With HSE, we obtain for Ca on Hf's site next to Nb on Hf's site in monoclinic HfO2 [P21/c] (charge 0, spin 1/2, about C1 symmetry, nucleus: Nb with 7 O at 1.86 to 2.32 Å, part of the defect, 3.73 Å from the atom with the most spin) (remark: this charge is never the stable one) a spin density integrated over the atom's Voronoi cell of -0.001 electrons and a Nd↑ − Nd↓ in the atom's PAW sphere of -0.001 electrons.
With HSE, we obtain for Ir on Si's site in 4H-SiC [P63mc] (4H polytype, charge 0, spin 1/2, on the hexagonal site of Si, about Cs symmetry, nucleus: Si with 4 C at 1.88 to 1.89 Å, 3.11 Å from the atom with the most spin) a spin density integrated over the atom's Voronoi cell of 0.024 electrons, a l = 0 projected spin population in the atom's PAW sphere of 0.003 electrons, a PAW-sphere p spin population of the atom of 0.003 electrons and a Nd↑ − Nd↓ in the atom's PAW sphere of 0.004 electrons.
Calculations on the (N_O–W_Hf) defect complex in ordered Hf0.5Zr0.5O2 [Pc] (polar orthorhombic phase, Hf and Zr in alternate (001) planes, charge -1, spin 1, on the O site with 2 Hf and 2 Zr at a mean 2.19 Å, about C1 symmetry, nucleus: Zr with 6 O at 2.07 to 2.27 Å and 1 N at 2.09 Å, 3.4 Å from the atom with the most spin) with PBEsol on HSE06 geometries yield a spin density integrated over the atom's Voronoi cell of 0.018 electrons.